Calculations on ZrNbCN (P21/m) with PET-OMat-S (machine-learned potential) yield an enthalpy of formation of -1.12 eV/atom.
Calculations on SrNiTeO$_{6}$ (P312, #149) (under biaxial strain of +1.2% in the (0001) plane) with PBEsol yield a wavenumber of the lowest-lying optical phonon at the Brillouin zone centre (negative if imaginary) of 122.3 1/cm.
Calculations on ZrGeO$_{4}$ (zirconium germanate) (I4$_{1}$/amd, #141) (under biaxial strain of -1% in the (001) plane) with rigid-ion Morse (force field) yield an energy difference ΔE with respect to the unstrained lattice of 3.801 meV per atom and an average in-plane stress (σ$_{xx}$ + σ$_{yy}$)/2 (tensile > 0) of -5.227 GPa.
With PBEsol, we obtain for ScV$_{5}$ (Cmmm, #65) a V/N of 14.3 Å³/atom.
With r2SCAN, we obtain for Rb2ScInBr6 (R-3) a static ε$_{r}$ of 12.9.
With HSE06, we obtain for BeAg2GeS4 (I-42m) (using the BeAg2SnS4 cell parameters) a mean NN distance of 2.312 Å and a Ge-site bond length averaged over the 4 nearest neighbours of 2.272 Å.
Calculations on TaPdTe$_{3}$S (P3m1, #156) with PBEsol+DMFT yield a calculated band gap of 0.00 eV.
Calculations on CrGeSTe (R$\bar{3}$m, #166) with PBEsol yield a mass density of 5.834 g cm⁻³, a mean NN distance of 2.662 Å, an a of 3.865 Å, a c-axis lattice parameter of 37.52 Å and a Cr-site bond length averaged over the 6 nearest neighbours of 2.657 Å.
Calculations on Be$_{4}$S$_{3}$O (Amm2, #38) with HSE06+BSE yield a n$_{BSE}$(589 nm) of 2.322.
With HSE06, we obtain for Mg3ZnS2SeTe (Pm) a calculated band gap of 2.94 eV.
Calculations on YHf$_{2}$Rh$_{3}$ (P4/mmm, #123) with PBEsol yield a basal-plane ρλ of 9.337 10⁻¹⁶ Ω m², a ρ × λ parallel to the c axis of 11.05 10⁻¹⁶ Ω m², a ν$_{H}$ of 0.375, an aggregate compressional wave velocity V$_{P}$ of 4.178 km s⁻¹, a transverse sound velocity v$_{t}$ of the polycrystalline aggregate of 1.869 km s⁻¹ and a Debye temperature derived from elastic moduli of 240.3 K.
Calculations on MgVCl6 (R-3) with PBEsol+U yield a calculated band gap of 0.00 eV.
Calculations on Mn$_{2}$Ge (P6$_{3}$/mmc, #194) (+1% equibiaxial strain in (0001), other strain components zero) with rev-vdW-DF2 yield a magnetic moment per atom of 1.43 μB/atom.
With PBEsol, we obtain for MoRh6Ga (P4/mmm) (remark: without LO-TO splitting) a top zone-centre optical mode of 252 1/cm.
Calculations on Hf$_{5}$Co (P4/mmm, #123) with PBEsol+SOC yield a DOS within ~0.2 eV of E$_{F}$ of 1.105 states/eV per atom.
Calculations on In$_{3}$Al$_{2}$P$_{4}$N (Imm2, #44) with PBEsol yield a wavenumber of the lowest-lying optical phonon at the Brillouin zone centre (negative if imaginary) of 52.85 1/cm.
Calculations on τ-manganese aluminum (-2.4% equibiaxial strain in (110), other strain components zero) with SevenNet-l3i5 (machine-learned potential) yield an energy difference ΔE with respect to the unstrained lattice of 14.40 meV per atom and an average in-plane stress (σ$_{xx}$ + σ$_{yy}$)/2 (tensile > 0) of -7.660 GPa.
Calculations on TaAuCuZn (F$\bar{4}$3m, #216) with r2SCAN yield a DOS within ~0.2 eV of E$_{F}$ of 0.415 states/eV per atom, an avg. Fermi velocity v$_{F}$ of 4.918 10⁵ m/s, an orientationally averaged unscreened plasma frequency of 4.704 eV and a mean ρ$_{0}$ × λ over crystal directions of 12.78 10⁻¹⁶ Ω m².
With PBEsol+DMFT, we obtain for Sc$_{5}$Nb$_{2}$O$_{12}$ (C2/m, #12) (under biaxial strain of -1% in the (100) plane) a maximum long-time d-shell magnetic moment in the paramagnetic phase of 0.045 μB, a max. d-shell μ$_{inst}$ of 1.411 μB and a quasiparticle mass enhancement factor m*/m$_{b}$ of 1.089.
With N12, we obtain for ScMoB2 (Amm2) a DOS within ~0.2 eV of E$_{F}$ of 0.385 states/eV per atom and an avg. Fermi velocity v$_{F}$ of 4.177 10⁵ m/s.
With PBEsol, we obtain for CaGeP$_{2}$ (I$\bar{4}$2d, #122) a wavenumber of the lowest-lying optical phonon at the Brillouin zone centre (negative if imaginary) of 64.82 1/cm.
Calculations on WRu3Co2 (P-6m2) with HSE06 (remark: doubtful; without LO-TO splitting) yield a top zone-centre optical mode of 256 1/cm.
With WC, we obtain for Nb$_{5}$Ru (P4/mmm, #123) (uniaxial strain ε = -0.8% along [100]) a calculated band gap of 0.00 eV.
Calculations on LuGa$_{2}$AlO$_{6}$ (R$\bar{3}$, #148) with PBEsol yield a bulk modulus B$_{0}$ of 176 GPa.